At the HISS level, Se at the site of a nitrogen dangling bond with three Ga neighbours, near the interface of Si₃N₄ grown on the polar faces of GaN (Si₃N₄/GaN interface 2, nitrogen-polar (0001̄) orientation of the GaN, 1.1 Å into the GaN) (remark: one site in one model; the defect moves or rebonds away from this site; its depth differs with its charge; the same calculation in HSE06 missed its lab check) shows a transition level above valence band of GaN (+2/0) of 1.80 eV.
At the HISS level, a Ga vacancy near the SiO₂/GaN(11̄00) interface (interface 1, 6.3 Å into GaN, 4×N coordination) (remark: one site in one model; a metastable level in HSE06; a broken-symmetry spin state; the same calculation in HSE06 missed its lab check) shows a transition level above valence band of GaN (+1/0) of 1.42 eV.